Calculated properties

| Formula | Symmetry | Theory | Volume-specific absorption cross-section σ$_{abs}$/V of a small sphere in H₂O (400–700 nm) [μm²/μm³] | Volume-specific absorption cross-section σ$_{abs}$/V of a small sphere in H₂O (700–1350 nm) [μm²/μm³] |
|---|---|---|---|---|
| Sc3CuGa5 | P-62m | r2SCAN | 12 | 4.3 |
| Ni2 Sn5 | C2/c, #15 | r2SCAN | 9.2 | 2.8 |
| Cu2 Hf1 Zr1 | P4/mmm, #123 | r2SCAN | 20 | 6.0 |
| one-dimensional long-period superstructure PdCu$_{3}$ | P4/mmm, #123 | r2SCAN | 21 | 4.3 |
| SrAuSb | P-6m2 | r2SCAN+rVV10 | 9.8 | 3.1 |
| La2 P1 Pd2 Sn1 | P$\bar{6}$m2, #187 | r2SCAN | 16 | 7.4 |
| CuAs2Se | P3m1 | r2SCAN+rVV10 | 13 | 11 |
| Ni1 Pd4 Ti5 | P4/mmm, #123 | r2SCAN | 17 | 5.5 |